r2SCAN gives SnWS4 in #74 (+0.5% uniaxial deformation along [010]) a d_max from Sn to its first coordination shell of 2.642 Å and an average Poisson strain of -0.099 %.
PBEsol predicts that RhCuAl6 in P-6m2 (at 2.5 GPa) has a DOS near E_F (about ±0.2 eV) of 0.343 states/eV per atom.
SevenNet-l3i5 (machine-learned potential) gives GaSnCu6 in #25 a formation enthalpy of -0.05 eV per atom.
PBEsol gives InBP2 in #160 ((0001)-plane biaxial strain: +2.4%, cell clamped out of plane) a strain energy E_s of 10.11 meV per atom and a mean in-plane stress σ_∥ (positive = tensile) of 3.802 GPa.
PBEsol gives Mg2GeZnO4 in P4/mmm a DOS near E_F (about ±0.2 eV) of 0.072 states/eV per atom.
PET-OMat-S+D3(BJ) (machine-learned potential) gives Cd3ZnS3Se in R3m a formation enthalpy of -0.68 eV per atom.
SevenNet-0 (machine-learned potential) gives Ga4InN3Sb2 in #8 a bulk elastic modulus of 17 GPa.
PBE gives Pb2SSe in Pmm2 a unit-cell edge length a of 4.321 Å, a lattice parameter b of 6.117 Å, a lattice parameter c of 4.355 Å, a volumetric mass density of 7.580 g/cm3 and an average distance from each atom to its closest neighbor of 2.979 Å.